Simulation summary

crystal  symmetry  case  method  remark  result
beta-Si3N4  -  point defect Ag_{Si}, spin state with total moment 2 μB for defect charge -1 and 1 μB for defect charge -2  DFT-r2SCAN  such values missed their lab check  relaxation energy (charge -1, from the geometry of charge -2) 0.51 eV; Huang Rhys factor (charge -1, from the geometry of charge -2) 9.6; effective phonon energy (charge -1, along the -1/-2 configuration coordinate) 37 meV; relaxation energy (charge -2, from the geometry of charge -1) 0.54 eV; Huang Rhys factor (charge -2, from the geometry of charge -1) 10; effective phonon energy (charge -2, along the -1/-2 configuration coordinate) 40 meV
monoclinic HfO2  -  point defect Rh_{i}, spin state with total moment 1 μB for defect charge +4 and 0 μB for defect charge +3  HISS  an unsure charge correction; such values missed their lab check  relaxation energy (charge +4, from the geometry of charge +3) 0.87 eV; Huang Rhys factor (charge +4, from the geometry of charge +3) 18; effective phonon energy (charge +4, along the +4/+3 configuration coordinate) 40 meV; relaxation energy (charge +3, from the geometry of charge +4) 0.90 eV; Huang Rhys factor (charge +3, from the geometry of charge +4) 19; effective phonon energy (charge +3, along the +4/+3 configuration coordinate) 39 meV
Ge-I  -  point defect Ni_{Ge}, spin state with total moment 2 μB for defect charge 0 and 1 μB for defect charge -1  DD-r2SCAN  the spin is unsure; from an extrapolated curve; such values missed their lab check  relaxation energy (charge 0, from the geometry of charge -1) 0.13 eV; Huang Rhys factor (charge 0, from the geometry of charge -1) 15
diamond cubic Si  Fd-3m  Au on Si's site, net spin 1 μB at charge 0 and 0 μB at charge -1  DFT-HSE06  the spin is unsure; such values missed their lab check  relaxation energy (charge 0, from the geometry of charge -1) 0.13 eV; Huang Rhys factor (charge 0, from the geometry of charge -1) 7.5; effective phonon energy (charge 0, along the 0/-1 configuration coordinate) 17 meV; relaxation energy (charge -1, from the geometry of charge 0) 0.13 eV; Huang Rhys factor (charge -1, from the geometry of charge 0) 7.7; effective phonon energy (charge -1, along the 0/-1 configuration coordinate) 17 meV
4H-SiC  P63mc  interstitial Mo, net spin 3 μB at charge +3 and 2 μB at charge +2  DD-r2SCAN  the spin is unsure; such values missed their lab check  relaxation energy (charge +3, from the geometry of charge +2) 0.34 eV; Huang Rhys factor (charge +3, from the geometry of charge +2) 5.9; effective phonon energy (charge +3, along the +3/+2 configuration coordinate) 48 meV; relaxation energy (charge +2, from the geometry of charge +3) 0.35 eV; Huang Rhys factor (charge +2, from the geometry of charge +3) 6.0; effective phonon energy (charge +2, along the +3/+2 configuration coordinate) 50 meV
wurtzite GaN  -  point defect V_{N}, spin state with total moment 0 μB for defect charge +1 and 1 μB for defect charge 0  DD-r2SCAN  from an extrapolated curve; such values missed their lab check  relaxation energy (charge 0, from the geometry of charge +1) 0.72 eV; Huang Rhys factor (charge 0, from the geometry of charge +1) 25
α-quartz SiO2  P3221  interstitial H, net spin 0 μB at charge +1 and 1 μB at charge 0  DD-r2SCAN  one charge is never the lowest (negative U); from an extrapolated curve; such values missed their lab check  relaxation energy (charge 0, from the geometry of charge +1) 4.30 eV